Simulation summary

bare Mo(110), reaction MoCp2H2 → MoH(C5H5)2* + H* (MoCp2H2 = bis(cyclopentadienyl)dihydridomolybdenum) at a full inhibitor layer of acetic acid (bound by AcOH → C2H3O* + O* + ½ H2; 3.9 per nm²), less one molecule per cell,, 1.54 nm² cell / rev-vdW-DF2//r2SCAN+rVV10 (remark: not checked against measurements; the inhibitors move aside, over an unknown barrier) / reaction energy from the separated reactants to the adsorbed products: -0.97 eV
bare Ru(0001), reaction Hf(NO3)4 → HfN4O12* (with its ring open) at a full inhibitor layer of acetic acid (bound by AcOH → C2H3O2* + ½ H2; 7.6 per nm²), less one molecule per cell,, 1.57 nm² cell / r2SCAN+rVV10 (remark: not checked against measurements) / reaction energy from the separated reactants to the adsorbed products: -2.40 eV
Cl-capped silicon (100)-(2×1) surface, one Cl on each atom of the dimers, reaction Cl* + Si2H6 → H* + SiH2(SiH3)Cl, 1.18 nm² supercell / ωB97M-V//r2SCAN+rVV10 (remark: not checked against measurements) / reaction energy from the separated reactants to the adsorbed products: -0.19 eV / reaction energy from the separated reactants to the separated products: 0.00 eV / desorption energy E_des of the gas-phase product: 0.19 eV
reaction MoBr4* + SiCl3* → MoBr3* + SiBrCl3* on Mo/Si-terminated tetragonal MoSi2(110) / RPBE//rev-vdW-DF2 (remark: this method puts whole depositions too far uphill) / energy change of the surface reaction, each species adsorbed on its own: 0.68 eV
β-Si3N4(0001) with 6.0 OH and 6.0 NH per nm², reaction O-H* + Ru(EtCp)2 → O-Ru(EtCp)* + EtCpH (Ru(EtCp)2 = bis(ethylcyclopentadienyl)ruthenium), 1.50 nm² cell / HSE06-D3(BJ)//r2SCAN+rVV10 (remark: not checked against measurements; the slab has a lower form) / reaction energy from the separated reactants to the adsorbed products: 0.81 eV / reaction energy from the separated reactants to the separated products: 2.03 eV / reaction energy between isolated reactants and isolated products, surface annealed: 1.89 eV / desorption energy E_des of the gas-phase product: 1.22 eV
clean Cu(111), reaction RuO4 → RuO3* + O* at a full inhibitor layer of hexafluoroacetylacetone (enol) (bound by Hhfac → C5HO2F6* + ½ H2; 2.7 per nm²), less one molecule per cell,, 1.48 nm² supercell / optB88-vdW//r2SCAN+rVV10 (remark: not checked against measurements; the inhibitors move aside, over an unknown barrier) / reaction energy from the separated reactants to the adsorbed products: -2.28 eV
OH-terminated α-quartz SiO2(0001) (geminal silanols, 9.7 OH/nm²), etch step (*O)SiF3 + HCl(g) + H2O(g) → *OH + H2O(g) + SiClF3(g) (HCl breaking the last Si-O back bond, with H2O as the proton's relay; once the site has reacted with 1 HF), 1.44 nm² surface cell / rev-vdW-DF2//r2SCAN+rVV10 (remark: not checked against measurements) / reaction energy from separated reactants to separated products: 0.58 eV / net energy change from separated reactants to separated products at the best site located: 0.16 eV / reaction energy from separated reactants to adsorbed products: -0.70 eV
transfer of an acetylacetonate ligand from Ir(acac)(CO)2* to the Ir(111) surface, leaving Ir(CO)2*, acac: acetylacetonate / rev-vdW-DF2 (remark: this method puts whole depositions too far uphill) / energy change of the surface reaction, each species adsorbed on its own: 0.35 eV